Computed values

InB2N3 in P63/m (at 2 GPa) was studied in DFT-LDA, where its electron effective mass equals 0.26 m_e. LaTiNbO$_{6}$ in P$\bar{3}$1c, #163 was studied in SevenNet-l3i5 (machine-learned potential), where its elastic constant C44 equals 51.39 GPa, its Poisson's ratio (Hill average) equals 0.323, its longitudinal speed of sound in a polycrystal equals 6.372 km/s, its transverse speed of sound in a polycrystal equals 3.255 km/s and its elastic Debye temperature equals 452.1 K.